{"formula": "Y2NiGa", "sg": "P21/m", "xc": "r2SCAN", "area-weighted mean surface energy from the Wulff construction [J m-2]": 1.13, "surface area fraction of the dominant form on the equilibrium crystal shape [%]": 30, "flatness of the equilibrium crystal habit": 1.245, "elongation of the equilibrium crystal shape": 1.01, "ECS sphericity": 0.91, "E_form (5 nm NP) [eV/atom]": -0.334}
{"formula": "Ag3Cd2In3Se8", "sg": "P-4", "case": "neutral Se vacancy", "xc": "r2SCAN+rVV10", "change in net spin moment caused by a single vacancy [Bohr magnetons]": 0.00}
{"formula": "GdZnAl", "sg": "P63/mmc, hexagonal", "xc": "r2SCAN+rVV10", "bulk modulus B_0 [GPa]": 75}
{"formula": "Ca4ZnO5", "sg": "I4, tetragonal", "xc": "r2SCAN+rVV10", "total magnetic moment per atom [μB/atom]": 0.00}
{"formula": "monoclinic Cu2SiS3", "sg": "Cc", "case": "Ti on Si's site", "xc": "the study of a defect (r2SCAN, against HSE06's band edges)", "defect formation energy (DFE) with E_F at the center of the band gap, under defect-favoring growth conditions [eV]": 0.47}
{"formula": "Cu6FeTiSe8", "sg": "P-42m, tetragonal", "xc": "r2SCAN", "E_form [eV/atom]": -0.47}
{"formula": "ZnInSbTe", "sg": "R3m", "case": "(01-18) surface", "xc": "r2SCAN+rVV10", "surface energy per unit area [J m-2]": 0.47}
{"formula": "Ba2PrGaS5", "sg": "Fmmm, orthorhombic", "xc": "r2SCAN", "bulk modulus B_0 [GPa]": 55}
{"formula": "Cs2Zn3SnP4", "sg": "Cm, monoclinic", "xc": "r2SCAN+rVV10", "total magnetic moment per atom [μB/atom]": 0.00}
{"formula": "CaRu2B2", "sg": "I4/mmm", "xc": "r2SCAN", "bulk modulus B_0 [GPa]": 106}
{"formula": "LaCoNi4", "sg": "Cmmm, orthorhombic", "xc": "r2SCAN", "E_form [eV/atom]": -0.17, "experiment": "LaCoNi4 (CaCu5 type, P6/mmm): formation enthalpy = -147.3 kJ/mol (298 K)"}
{"formula": "Ca35RuN12Te18(110)", "sg": "P1, triclinic", "xc": "r2SCAN+rVV10", "surface energy per unit area [J m-2]": 0.72}
{"formula": "Ge3As2P", "sg": "C2/m, monoclinic", "xc": "the study of doping limits (r2SCAN+rVV10, against HSE06's band edges)", "n-type doping limit below the conduction band minimum [eV]": 0.12, "p-type doping limit relative to the valence band maximum [eV]": -0.36, "lower of the n-type and p-type doping limits [eV]": -0.36}
{"formula": "Hf3TaC4(110)", "sg": "P4/mmm, tetragonal", "xc": "r2SCAN", "remark": "on (110), with the saddle 0.49 eV below the gas", "energy barrier for dissociating gaseous H2O on the surface (r²SCAN) [eV]": 0.00}
{"formula": "LaCoB", "sg": "P4/nmm, tetragonal", "xc": "r2SCAN", "total magnetic moment per atom [μB/atom]": 0.13}
{"formula": "Al7W8TcO32", "sg": "Cm, monoclinic", "xc": "r2SCANh", "mean atomic volume [Å³ per atom]": 10.0}